Simulation summary

non-crystalline In–Ga–Zn oxide with [In]:[Ga]:[Zn] = 2:1:2, H atom (neighbours Zn at 1.57 Å (which has 4 O); nearest O at 2.74 and 2.77 Å) at interstitial H (charge -1; as H on metal; nearest metals Zn at 1.6 Å, Ga at 2.9 Å, In at 3.0 Å, Zn at 3.0 Å and In at 3.5 Å) by HSE06 on r2SCAN geometries (remark: such values missed their lab check, which had only other elements; a learned potential made the glass; usually not the lowest form at this charge) → nuclear quadrupole coupling constant C_Q of ²H 0.063 MHz, η (EFG) 0.03